Calculated properties

Within r2SCANh, orthorhombic Ba5Nb2O10 in Cmc21 is found to have a magnetization M of 0.0 μB per atom.
Within r2SCAN, Sr2CuCoN2 in P42/mnm is found to have a magnetization M of 0.0 μB per atom.
Within HSE06, rhombohedral aluminium monoselenide in R3m is found to have a magnetization M of 0.0 μB per atom.
Within r2SCANh, monoclinic Ag2HgSiSeS3 in Pc is found to have a magnetization M of 0.0 μB per atom.